Computed values

- interstitial O at the Σ3 (111)[1-10] symmetric tilt grain boundary in diamond-cubic Si, most stable site, charge 0, one solute atom per 1.16 nm²: DFT (r2SCAN) d_min(O-Si) at the O solute 1.61 Å, q_Bader of the O solute -1.73 e, Voronoi atomic volume of segregated O 19.3 Å3